Ge6SSe4Te [No. 156] was studied in r2SCAN (remark: doubtful: it relaxed to a cell whose proportions differ from the given one's by over 8%), where its formation energy per atom equals -0.14 eV atom⁻¹.
Within LDA, Pb2SnSSe2 [No. 164] is found to have a formation energy per atom of -0.52 eV atom⁻¹.
Rb3Na2I5 [No. 71] was studied in PET-OMat-S (machine-learned potential), where its formation energy per atom equals -1.48 eV atom⁻¹.
Within PET-OMat-S+D3(BJ) (machine-learned potential), Na2GeMoN4 [No. 82] is found to have a formation energy per atom of -0.46 eV atom⁻¹.
Within PBEsol+D3, SbTe2 [C2/m] (remark: doubtful: it includes the strain energy of another functional's geometry) is found to have a formation energy per atom of -0.02 eV atom⁻¹.
Mg4S2SeTe [P4mm] was studied in SCAN+rVV10, where its formation energy per atom equals -1.38 eV atom⁻¹.
Within LDA, HfSnO [No. 156] is found to have a formation energy per atom of -1.71 eV atom⁻¹.
Within MACE-MPA-0 (machine-learned potential), RhNi2Ag3 [P4/mmm] is found to have a formation energy per atom of 0.30 eV atom⁻¹.